Calculations on interstitial rhodium (Rh_i) in diamond cubic silicon (charge 0, spin 1/2, about C2v symmetry, nucleus: Si with 4 Si at 2.35 to 2.36 Å, 4.53 Å from the atom with the most spin, mean of 4 alike) with PBEsol on HSE06 geometries (remark: not a gapped ground state in this method; sensitive to the k-mesh) yield an atomic spin population (Voronoi partitioning) of 0.014 electrons.